Calculated properties

Compound; Symmetry; Method; Result
hexagonal InNdRh; P-62m, No. 189; r²SCAN; "absorption cross section per particle volume (C_abs/V) for a small sphere immersed in water, 400 to 700 nm 15 μm²/μm³; absorption cross section per particle volume (C_abs/V) for a small sphere immersed in water, 700 to 1350 nm 6.6 μm²/μm³"
tetragonal MgRh2Zr3; P4mm, No. 99; r²SCAN; heat of formation -0.51 eV atom⁻¹